Simulation summary

We ran r²SCAN+rVV10 on a shorted capacitor of polar (Pca21) Hf0.5Zr0.5O2 (001) between W(110) electrodes (8 cation planes thick, ordered alloy, bcc W strained to fit the film, single domain, polarization counted from cubic fluorite, with Si in place of all the outermost cations at its top interface, polarized toward the top interface, at the interface that the polarization points away from) (remark: not checked against measurements) and found that its number of contacts per unit area between film O and electrode W atoms is 18.9 per nm², its minimum O(film)–W(electrode) interatomic distance d_min is 2.07 Å, its mean separation of film O and electrode W atoms in contact across the interface is 2.18 Å, its number of contacts per unit area between film Hf and electrode W atoms is 15.1 per nm², its minimum Hf(film)–W(electrode) interatomic distance d_min is 2.93 Å and its mean separation of film Hf and electrode W atoms in contact across the interface is 3.51 Å.